Calculated properties

## Si (space group Fd$\bar{3}$m), Au substituting for Si at an undissociated screw dislocation, Burgers vector 1/2⟨110⟩, line along ⟨110⟩, core structure: glide set, reconstructed with a double period, one defect per 15.4 Å of line
r2SCAN results
d$_{NN}$(Au) at the dislocation core, q = 0: 2.42 Å
Loewdin partial charge of the gold atom at the dislocation core, for overall defect charge 0: 0.66 e
local magnetic moment of Au at the dislocation core, charge state 0 (Hirshfeld partitioning): 0.12 μ_B
separation between the most favourable binding site and the centre of the dislocation core in charge state 0: 2.8 Å
Voronoi excess volume, before segregation, of its most favourable core site at charge 0: 4.8 %

## GaAs (gallium arsenide) (space group F$\bar{4}$3m), substitutional Au on the Ga site at the Ga core of the undissociated 60° dislocation, Burgers vector 1/2⟨110⟩, line along ⟨110⟩, glide plane (111), core structure: glide set, with a 5/7 ring and a single period, one defect per 16.0 Å of line
r2SCAN results
d$_{NN}$(Au) at the dislocation core, q = -2: 2.41 Å
Loewdin partial charge of the gold atom at the dislocation core, for overall defect charge -2: 0.56 e
separation between the most favourable binding site and the centre of the dislocation core in charge state -2: 0.6 Å
Voronoi excess volume, before segregation, of its most favourable core site at charge -2: 16.6 %